- orthorhombic TaWMo2Ge4Si4 (Imm2, no. 44): DFT-PBEsol E_f -0.34 eV/atom
- MgPtGa3 (I4mm): DFT-PBEsol E_f -0.42 eV/atom
- tetragonal V2MnRu3 (P4/mmm, no. 123): DFT-PBEsol (remark: not the ground state) E_f -0.16 eV/atom
- wolframite-type gallium tantalate: SCAN+rVV10 (remark: doubtful: it includes the strain energy of another functional's geometry) E_f -2.74 eV/atom
- In8Te5SeS2, 2D form: hybrid DFT (HSE06) E_f -0.51 eV/atom
- tetragonal Zr4FeGa (P4/mcc, no. 124): DFT-PBEsol E_f -0.32 eV/atom
- tetragonal La2IrRhB2N2 (P-4m2, no. 115): optB88-vdW (remark: doubtful: it includes the strain energy of another functional's geometry) E_f -1.21 eV/atom
- monoclinic SnGe3Si3C (Pm, no. 6): SevenNet-l3i5 (machine-learned potential) E_f 0.27 eV/atom
- Y3InO (P63/mmc): DFT-PBEsol E_f -1.47 eV/atom
- tetragonal Y4HfC4N (I4/m, no. 87): DFT (r2SCAN) E_f -0.69 eV/atom
- Y2Te3 (Fddd): SevenNet-l3i5 (machine-learned potential) E_f -1.45 eV/atom
- rhombohedral Cs4BeAsP (R3m, no. 160): PET-OMAD-S (machine-learned potential) E_f -0.38 eV/atom
- monoclinic HfTiNi2 (P21/m, no. 11): DFT-PBEsol E_f -0.46 eV/atom
- monoclinic Hf2TeSe (Pc, no. 7): DFT-PBEsol E_f -0.93 eV/atom
- tetragonal WRu3CoSi5 (P4mm, no. 99): PET-OMat-S (machine-learned potential) E_f -0.41 eV/atom
- Ba3SrCu4O6 (P1): DFT (r2SCAN) E_f -1.87 eV/atom
- rhombohedral Pd2AgCuIn (R3m, no. 160): hybrid DFT (HSE06) (remark: doubtful: it includes the strain energy of another functional's geometry) E_f -0.08 eV/atom
- CsPbBr3 (Cmcm): r²SCAN+D3(BJ) E_f -1.68 eV/atom
- trigonal HfMoCN (P31m, no. 157): DFT (r2SCAN) E_f -0.62 eV/atom
- orthorhombic SrNiAl2 (Cmcm, no. 63): DFT (r2SCAN) E_f -0.45 eV/atom
- monoclinic Ba2MgO3 (C2/c, no. 15): MACE-MPA-0 (machine-learned potential) E_f -2.65 eV/atom
- monoclinic V2CdCl6 (C2/m, no. 12): r²SCAN+rVV10 (remark: not the ground state) E_f -1.64 eV/atom
- cubic Tl2MnCl6 (Fm-3m, no. 225): DFT (LDA) E_f -1.12 eV/atom
- FeMnPtPd2Ni3 (Pm): hybrid DFT (HSE06) (remark: doubtful: the cell isn't fully relaxed) E_f -0.29 eV/atom